Simulation summary

With r2SCAN meta-GGA, we obtain for ThIrH3 (space group P2_1/m, monoclinic) a modulus of rigidity (G) of 47 GPa and an elastic modulus (E) of 125 GPa.
With r2SCAN meta-GGA, we obtain for RhSi31B16P16 (space group C2, monoclinic) a modulus of rigidity (G) of 95 GPa and an elastic modulus (E) of 228 GPa.
With r2SCAN meta-GGA, we obtain for Ti7Nb8SnC16 (space group P-1, triclinic) a modulus of rigidity (G) of 194 GPa and an elastic modulus (E) of 472 GPa.
Calculations on SrCu2O3 (space group Cmmm, orthorhombic) with r2SCAN meta-GGA yield a modulus of rigidity (G) of 52 GPa and an elastic modulus (E) of 135 GPa.
Calculations on YAlSi (space group Cmcm, orthorhombic) with r2SCAN meta-GGA yield a modulus of rigidity (G) of 69 GPa and an elastic modulus (E) of 166 GPa.
Calculations on Y2InSn3 (space group Amm2) with r²SCAN+rVV10 yield a modulus of rigidity (G) of 40 GPa and an elastic modulus (E) of 100 GPa.
Calculations on CuGaGeS4 (space group I-4) with r²SCAN+rVV10 yield a modulus of rigidity (G) of 32 GPa and an elastic modulus (E) of 80 GPa.
Calculations on SrZn7O8 (space group P3m1, trigonal) with r2SCAN meta-GGA yield a modulus of rigidity (G) of 32 GPa and an elastic modulus (E) of 90 GPa.
Calculations on Y7Pt2Se2 (space group Imm2, orthorhombic) with r2SCAN meta-GGA yield a modulus of rigidity (G) of 34 GPa and an elastic modulus (E) of 88 GPa.
Calculations on Sc2NiGe (space group P2_1/m, monoclinic) with r²SCAN+rVV10 yield a modulus of rigidity (G) of 43 GPa and an elastic modulus (E) of 112 GPa.
Calculations on Y2Ga3Si (space group Pmm2, orthorhombic) with r2SCAN meta-GGA yield a modulus of rigidity (G) of 66 GPa and an elastic modulus (E) of 159 GPa.
With r2SCAN meta-GGA, we obtain for LiTaPd6 (space group P4/mmm, tetragonal) a modulus of rigidity (G) of 66 GPa and an elastic modulus (E) of 173 GPa.